Computed values

1. monoclinic ZrO2 (P21/c), Ga on Zr's site, in its lowest form at each charge: HSE06 hybrid DFT (remark: not checked against measurements) lowest principal value of the force dipole tensor at defect charge q = -1, Fermi level at the top of the valence band (positive when it dilates the crystal) -9.3 eV, middle principal elastic dipole moment at charge -1, Fermi level at VBM (sign convention: positive expands the crystal) -3.2 eV, P_1 in the -1 charge state for E_F = E_v (elastic dipole principal values ordered P_1 ≥ P_2 ≥ P_3, positive for dilatation of the crystal) 1.1 eV
2. hafnon (HfO4Si), silicon antisite on the hafnium site, charge-state-specific ground-state geometry: HSE06 hybrid DFT (remark: not checked against measurements) minimum principal component of the elastic dipole tensor for q = 0 (positive = expansive) -19.2 eV, intermediate eigenvalue of the elastic dipole tensor in charge state 0 (positive for lattice expansion) -15.1 eV, largest eigenvalue of the defect force-dipole tensor at charge 0 (positive when the defect expands the lattice) 3.2 eV